Simulation summary

Calculations on a Si vacancy with added 4 H near the interface of SiO2 on Si0.75Ge0.25(110) strained to Si (2.9 Å into the Si0.75Ge0.25 from interface 1) with HSE06 (remark: one site in one model; includes a wider rearrangement of the stack; its rebonding leaves an atom further out short of a bond; not checked against measurements) yield a passivation reaction energy relative to H2 molecules, with the Fermi level at Si0.75Ge0.25 midgap (negative if exothermic) of -1.53 eV.